First-principles data

Compound; Case; Method; Remark; Initial-state O 1s binding-energy shift (relative to its element's mean in the defect-free film) [eV]; Initial-state O 1s binding-energy shift (relative to the same atom without the defect) [eV]
low-density a-InGaZnO₄ model with ρ = 4.75 g·cm⁻³; "O atom (bonded to 2 In and 1 Ga; 2.88 Å from the defect) at an O vacancy (charge +2; the missing O was bonded to 1 In and 2 Ga; nearest metals Ga at 1.9 Å, Ga at 2.0 Å, In at 2.4 Å, Ga at 3.3 Å and Ga at 3.5 Å)"; DFT (r2SCAN); "not checked against measurements; a learned potential made the glass; without the cell's charged background, about 0.2 eV higher per unit of positive charge; with the core hole its sign may differ"; 0.63; 0.70